Simulation summary

r²SCAN+rVV10 shifted to the HSE06 gap predicts that RbAcSnS₃ (space group P2₁/m) has a static index of refraction (electronic only) of 2.35, an electronic dielectric constant of 5.51, a n(589 nm) of 2.52, a zero-frequency electronic birefringence Δn(0) of 0.375, a birefringence (λ = 589 nm) of 0.788 and a photon energy at which the direct absorption coefficient reaches 1 μm⁻¹ of 1.81 eV.
r²SCAN+rVV10 shifted to the HSE06 gap predicts that C4H12ClP (space group P63mc) has a static index of refraction (electronic only) of 1.57, an electronic dielectric constant of 2.47, a n(589 nm) of 1.59, a zero-frequency electronic birefringence Δn(0) of 0.009, a birefringence (λ = 589 nm) of 0.010 and an Abbe number Vd of 53.
r²SCAN+U shifted to the HSE06 gap gives Na₅Cr(PO₄)₂F₂ (space group P3̄) a static index of refraction (electronic only) of 1.56, an electronic dielectric constant of 2.42, a n(589 nm) of 1.57, a zero-frequency electronic birefringence Δn(0) of 0.005, a birefringence (λ = 589 nm) of 0.006 and an Abbe number Vd of 59.
r²SCAN shifted to the HSE06 gap predicts that LiAc₄AuO₈ (space group Cmmm) has a static index of refraction (electronic only) of 2.05, an electronic dielectric constant of 4.19, a n(589 nm) of 2.09, a zero-frequency electronic birefringence Δn(0) of 0.130, a birefringence (λ = 589 nm) of 0.152 and an Abbe number Vd of 29.